Task: estimate the DFT-r2SCAN result for InCu6Y6Ge2 [C2/m, #12] (at 5 GPa).
Answer: density of states within about 0.4 eV of the Fermi level 0.566 states/eV per atom

Task: estimate the rev-vdW-DF2 result for arsenic monosulfide [Cmc2_1, #36].
Answer: density of states within about 0.4 eV of the Fermi level 0.430 states/eV per atom and energy relative to the C2/c structure 210.0 meV/atom

Task: estimate the rVV10 result for HfV2SnS8 [P2/m].
Answer: density of states within about 0.4 eV of the Fermi level 0.534 states/eV per atom, spin polarisation near the Fermi level 67.83 %, shear modulus (Hill average) 24.39 GPa, Young's modulus (Hill average) 61.32 GPa, largest spin moment on one atom 1.093 μB and Poisson's ratio (Hill average) 0.257

Q: What does DFT-PBEsol give for R-phase TiNi [P-3, #147] (+3.38% shear, axes [0001] and [1-100])?
A: The density of states within about 0.4 eV of the Fermi level is 1.189 states/eV per atom, the energy relative to the unstrained cell is 1.901 meV/atom and the shear stress is 1.389 GPa.